First-principles data

Task: estimate the r2SCAN ΔSCF on r2SCAN+rVV10 geometries result for a C atom (bonded to 3 H and C; one of 4 alike) of gaseous diisopropyltellurium (Te(iPr)2) (isolated molecule) (remark: its lab check passed, but lacked some of these elements).
Answer: C 1s ionization potential (IP, relative to vacuum, aligned to one experimental line) 290.46 eV, C 1s CLS relative to C coordinated to 4 H in an isolated CH4 molecule -0.38 eV, initial-state C 1s chemical shift referenced to C bonded to 4 H atoms in the free CH4 molecule 0.48 eV and core-hole screening part of the C 1s CLS relative to C coordinated to 4 H in an isolated CH4 molecule -0.86 eV

Q: What does RPBE ΔSCF on r2SCAN+rVV10 geometries give for a C atom (bonded to H and 2 C, and to Co of the surface; one of 3 alike) of intact adsorbed benzene on clean Co(0001) surface (coverage 1.19 per nm²) (remark: its lab check passed, but had no case like this)?
A: The C 1s binding energy (referenced to the Fermi level, calibrated to one measured line) is 284.25 eV.

Task: estimate the HSE06 ΔSCF on r2SCAN+rVV10 geometries result for a surface C atom (bonded to 3 H, and to N of the adsorbate; 5.4 Å above the adsorbate-free surface's top heavy atom) beside reacted Sn(NMe2)4 (split into C4H12N2Sn (with no bond to the surface), C2H6N (on Si) and C3H9N (with CH3 from the slab, with no bond to the surface)) on SiO2(101) (α-cristobalite, OSiMe3: 2.4 nm⁻², OH: 2.4 nm⁻²) (coverage 0.61 per nm²) (remark: its lab check passed, but had no case like this; one of several forms of this termination; other products may be lower).
Answer: E_B(C 1s) (adsorbate-free surface E_vac = 0, calibrated to one experimental line) 290.81 eV

Task: estimate the r2SCAN ΔSCF on r2SCAN+rVV10 geometries result for a C atom (in C2H5S; bonded to 3 H and C) of the adsorbed product of the step OH* + EtSH → SEt* + H2O on hydroxylated (-111) face of monoclinic-phase HfO2 bearing 2.3 terminal and 2.3 bridging OH groups per square nanometer (coverage 0.76 per nm²) (remark: its lab check passed, but had no case like this; the product may have lower forms).
Answer: E_B(C 1s) (adsorbate-free surface E_vac = 0, calibrated to one experimental line) 289.66 eV

Q: What does HSE06 ΔSCF on r2SCAN+rVV10 geometries give for a C atom (bonded to 3 H and C) of intact adsorbed HNEtMe on bare Si(100), with buckled dimers (p(2×2)) (coverage 0.85 per nm²)?
A: The E_B(C 1s) (adsorbate-free surface E_vac = 0, calibrated to one experimental line) is 290.61 eV.

Q: What does PBEsol ΔSCF on r2SCAN+rVV10 geometries give for a C atom (bonded to H and 2 C) of intact adsorbed pyrrole on clean (001) face of TiSi2 in the C54 structure (coverage 0.64 per nm²) (remark: its lab check passed, but had no case like this; the thin slab distorts; the surface is metastable, as it has a lower form)?
A: The C 1s binding energy (referenced to the Fermi level, calibrated to one measured line) is 284.60 eV.

Q: What does PBEsol ΔSCF on r2SCAN+rVV10 geometries give for a C atom (bonded to 2 H, and to 2 Ru and Al of the surface) of intact adsorbed CH2 on bare RuAl(110) surface (coverage 1.00 per nm²) (remark: its lab check passed, but had no case like this)?
A: The C 1s binding energy (referenced to the Fermi level, calibrated to one measured line) is 283.30 eV.

Task: estimate the PBEsol ΔSCF on r2SCAN+rVV10 geometries result for a C atom (bonded to 3 C and Y; one of 3 alike) of gaseous tris(methylcyclopentadienyl)yttrium (Y(MeCp)3) (isolated molecule) (remark: its lab check passed, but lacked some of these elements).
Answer: C 1s ionization potential (IP, relative to vacuum, aligned to one experimental line) 289.87 eV and C 1s CLS relative to C coordinated to 4 H in an isolated CH4 molecule -0.97 eV

Q: What does PBEsol ΔSCF on r2SCAN+rVV10 geometries give for a C atom (bonded to 2 H and C, and to 2 Mo of the surface) of intact adsorbed C2H4 on clean Mo(110) surface (coverage 0.89 per nm²) (remark: at best metastable, as a reacted form is lower)?
A: The C 1s binding energy (referenced to the Fermi level, calibrated to one measured line) is 284.09 eV.

Task: estimate the HSE06 ΔSCF on r2SCAN+rVV10 geometries result for a C atom (in C2H4O; bonded to H, O and C, and to O of the surface) of reacted MeCHO (bonded to the surface, from which H2O came loose) on amorphous Al2O3 with 7.2 OH per nm² (coverage 0.90 per nm²) (remark: one small patch, and a learned potential made the glass; the surface is metastable, as it has a lower form; other products may be lower).
Answer: E_B(C 1s) (adsorbate-free surface E_vac = 0, calibrated to one experimental line) 292.80 eV

Task: estimate the RPBE ΔSCF on r2SCAN+rVV10 geometries result for a C atom (bonded to 3 H and C) of intact adsorbed BuSH on bare NiAl(110) surface (coverage 1.08 per nm²) (remark: its lab check passed, but had no case like this; the hole is probably overscreened in this small cell).
Answer: C 1s binding energy (referenced to the Fermi level, calibrated to one measured line) 285.07 eV

Task: estimate the HSE06 ΔSCF on r2SCAN+rVV10 geometries result for a C atom (in C2H5Al; bonded to 3 H and C) of the adsorbed product of the step N-H* + N-AlEt2* → (N)2AlEt* + C2H6 (earlier: AlEt3 monomer binds at N-H and loses Et as C2H6) on AlN(10-10), with one NH2 on each top Al and one H on each top N (coverage 1.08 per nm²) (remark: its lab check passed, but had no case like this; the product may have lower forms).
Answer: E_B(C 1s) (adsorbate-free surface E_vac = 0, calibrated to one experimental line) 289.12 eV